When a surface Ni atom (bonded to 4 Si, and to N of the adsorbate; 0.1 Å above the adsorbate-free surface's top heavy atom) beside intact adsorbed N2O on clean NiSi(010) (Pnma setting, b the shortest axis) (adsorption density 0.89 nm⁻²) is calculated with RPBE ΔSCF on r²SCAN+rVV10 geometries (remark: its lab check passed, but had no case like this; the thin slab distorts; the surface is metastable, as it has a lower form; its calibration, in a metal, may not carry over; at best metastable, as a reacted form is lower; a bond of the surface opens), the Ni 2p3/2 core-electron binding energy (CEBE) from EF on a scale anchored to one measured line is 852.93 eV. When a surface Ni atom (bonded to 6 Al and 4 Ni, and to C of the adsorbate; level with the adsorbate-free surface's top heavy atom) beside reacted Mo(CO)6 (split into C5MoO5 (on Al and Ni) and CO (on Ni)) on bare NiAl(110) (coverage 1.08 per nm²) is calculated with r²SCAN ΔSCF on r²SCAN+rVV10 geometries (remark: its lab check passed, but had no case like this; other products may be lower), the Ni 2p3/2 core-electron binding energy (CEBE) from EF on a scale anchored to one measured line is 853.76 eV, the XPS chemical shift of Ni 2p3/2 from the substrate component is 0.88 eV, the Ni 2p3/2 core-level shift excluding final-state screening, relative to the same line of the substrate is 0.95 eV and the core-hole screening contribution to the Ni 2p3/2 BE shift relative to the substrate signal is -0.07 eV.